{"compound": "Mn2P5O16", "space_group": "No. 13", "method": "r2SCAN+U", "⟨V_Bader⟩(Mn) [Å3]": 7.0, "⟨V_Bader⟩(P) [Å3]": 2.8, "⟨V_Bader⟩(O) [Å3]": 15.7}
{"compound": "CoNiP", "space_group": "No. 129", "method": "r²SCAN", "R at λ = 450 nm [%]": 48, "R at λ = 550 nm [%]": 52, "R at λ = 633 nm [%]": 55, "R at λ = 650 nm [%]": 56}
{"compound": "Na2CuSbS3", "space_group": "No. 14", "method": "r2SCAN shifted to the HSE06 gap", "n(0)": 2.50, "high-frequency dielectric constant": 6.23, "n(589 nm)": 3.05, "Δn (long-wavelength limit)": 0.347, "birefringence at 589 nm": 1.227, "E_onset (direct absorption, α = 1/μm) [eV]": 2.13}
{"compound": "KCoScCl6", "space_group": "C2", "method": "r2SCAN+U+rVV10", "VB effective density of states at room temperature [per cm³]": 3.6e+20, "spacing between the uppermost valence band and the next one of like spin [eV]": 0.01, "energy separation between the spin-up and spin-down valence-band maxima [eV]": 0.06}
{"compound": "C20H18N4O4", "space_group": "No. 2", "method": "r2SCAN+rVV10", "energy above the hull (EAH) [meV atom⁻¹]": 208, "cohesive energy of the solid [eV atom⁻¹]": 5.12, "theoretical density [g/cm^3]": 1.53}
{"compound": "C12H11NO3S2", "space_group": "No. 4", "method": "r2SCAN+rVV10", "theoretical VBM–CBM gap [eV]": 3.26}
{"compound": "CeMnH5", "space_group": "No. 63", "method": "r²SCAN", "average volume per atom [Å^3/atom]": 8.5}
{"compound": "SrYOsO6", "space_group": "No. 163", "method": "r²SCAN", "theoretical band gap with SOC [eV]": 0.00}
{"compound": "Hf6Zn5Ga", "space_group": "No. 71", "method": "r²SCAN", "ratio of absorption cross-section to particle volume for a small sphere suspended in water at wavelengths of 400 to 700 nm [μm²/μm³]": 12, "ratio of absorption cross-section to particle volume for a small sphere suspended in water at wavelengths of 700 to 1350 nm [μm²/μm³]": 3.7}
{"compound": "AmZn3P3", "space_group": "Cmcm", "method": "r²SCAN", "⟨V_Bader⟩(Am) [Å3]": 20.0, "⟨V_Bader⟩(Zn) [Å3]": 14.4, "⟨V_Bader⟩(P) [Å3]": 24.4}
{"compound": "Sr3Ni2O5", "space_group": "No. 71", "method": "r2SCAN+U", "shear modulus μ [GPa]": 76.1, "Young modulus [GPa]": 189, "Poisson's ratio σ": 0.24, "theoretical density [g/cm^3]": 5.64, "bulk modulus of elasticity [GPa]": 120, "universal elastic anisotropy (AU)": 0.37}
{"compound": "Cu3MgFe4O12", "space_group": "No. 204", "method": "r2SCAN+U", "net magnetization [Bohr magnetons per atom]": 0.00}
{"compound": "FeGa4Al", "space_group": "No. 140", "method": "r²SCAN", "average Fe Bader charge [e]": -1.07, "average Ga Bader charge [e]": -0.11, "average Al Bader charge [e]": 1.53}
{"compound": "PbGaBrCl2", "space_group": "No. 11", "method": "r2SCAN shifted to the HSE06 gap with spin–orbit coupling", "E_onset (direct absorption, α = 1/μm) [eV]": 3.42, "theoretical onset energy in excess of the band gap Eg [eV]": 0.31, "E_onset (direct absorption, α = 10/μm) [eV]": 3.94, "absorption coefficient at 589 nm from direct transitions [per μm]": 0.00, "maximum theoretical PV efficiency for a 0.5-micrometer-thick absorber (direct absorption only) [%]": 2.0}
{"compound": "CaMnNiAs2", "space_group": "No. 119", "method": "r²SCAN", "electron occupation of the 4p subshell per arsenic atom": 4.2, "mean energy of the filled arsenic 4p states measured from the Fermi level [eV]": -3.75}
{"compound": "Ti6FeCo5", "space_group": "No. 65", "method": "r²SCAN", "electronic DOS at the Fermi energy [per eV per atom]": 0.55}
{"compound": "AcP5", "space_group": "P21/m", "method": "r²SCAN", "energy offset between the first and second valence bands [eV]": 0.28}
{"compound": "BaLaAuS3", "space_group": "No. 63", "method": "r2SCAN+rVV10 shifted to the HSE06 gap", "n(0)": 2.52, "high-frequency dielectric constant": 6.37, "n(589 nm)": 2.70, "Δn (long-wavelength limit)": 0.074, "birefringence at 589 nm": 0.097, "E_onset (direct absorption, α = 1/μm) [eV]": 2.85}
{"compound": "C13H17NO4", "space_group": "No. 2", "method": "r2SCAN+rVV10", "electron occupation of the 2p subshell per nitrogen atom": 3.8, "nitrogen 2p band centre (filled states only, valence band top at zero) [eV]": -4.96}
{"compound": "Cs6HF5", "space_group": "No. 12", "method": "r2SCAN+rVV10", "average Cs Bader charge [e]": 0.87, "average H Bader charge [e]": -0.75, "average F Bader charge [e]": -0.89}
{"compound": "MgPt4Zn8", "space_group": "I4/mmm", "method": "r²SCAN", "unscreened plasma energy of the conduction electrons [eV]": 6.75, "lowest unscreened intraband plasma energy over electric-field directions [eV]": 5.31, "lowest plasmon energy ħω_pl [eV]": 13.09, "Q_LSP (−ε′/ε″) at 633 nm": 1.2, "percentage of solar radiation absorbed by an opaque slab [%]": 28, "luminous transmittance T_lum for a 10 nm thin film [%]": 45}
{"compound": "YAu8Ga2", "space_group": "C2/m", "method": "r²SCAN", "lightness (L*)": 85, "CIE 1976 a* coordinate": 0.00, "CIE b*": 4, "CIE 1976 a,b chroma": 4}
{"compound": "LaRhSn3", "space_group": "P2/m", "method": "r²SCAN", "average La Bader charge [e]": 1.53, "average Rh Bader charge [e]": -1.12, "average Sn Bader charge [e]": -0.14}
{"compound": "Sr6RhIr", "space_group": "No. 38", "method": "r2SCAN+rVV10", "shear modulus μ [GPa]": 12.6, "Young modulus [GPa]": 31.7, "Poisson's ratio σ": 0.26, "theoretical density [g/cm^3]": 4.71, "bulk modulus of elasticity [GPa]": 21.1, "universal elastic anisotropy (AU)": 0.45}
{"compound": "C7H9FO3", "space_group": "No. 19", "method": "HSE06", "theoretical minimum direct band gap [eV]": 4.76, "theoretical band gap with SOC [eV]": 4.62}
{"compound": "ZnMnCr2F8", "space_group": "No. 12", "method": "HSE06", "magnitude of the largest Mn magnetic moment within atomic spheres [μ_B]": 4.22, "magnitude of the largest Cr magnetic moment within atomic spheres [μ_B]": 3.13}
{"compound": "SrHfS3", "space_group": "Pmc21", "method": "r²SCAN", "average Sr Bader charge [e]": 1.61, "average Hf Bader charge [e]": 2.26, "average S Bader charge [e]": -1.29}
{"compound": "FeIn2Te3Se", "space_group": "No. 1", "method": "r2SCAN+rVV10", "me* (9° from [001]) [m₀]": 1.0, "electron mass 17° off the a-axis [m₀]": 1.5, "electron effective mass at 6° from the normal to the ac plane [m₀]": 8.2}
{"compound": "Sr6MnN5", "space_group": "No. 193", "method": "r²SCAN", "net magnetization [Bohr magnetons per atom]": 0.00}
{"compound": "Rb6IrF12", "space_group": "No. 148", "method": "r²SCAN", "formation enthalpy [eV atom⁻¹]": -2.37}
{"compound": "BaZnAl2", "space_group": "No. 160", "method": "r²SCAN", "lightness (L*)": 80, "CIE 1976 a* coordinate": -5, "CIE b*": 7, "CIE 1976 a,b chroma": 8}
{"compound": "Sr2Fe2P2N", "space_group": "C2/m", "method": "r²SCAN", "elastic stiffness constant C11 [GPa]": 167, "elastic stiffness constant C12 [GPa]": 25.5, "elastic stiffness constant C13 [GPa]": 35.4, "elastic stiffness constant C22 [GPa]": 144, "elastic stiffness constant C23 [GPa]": 45.0, "elastic stiffness constant C33 [GPa]": 104}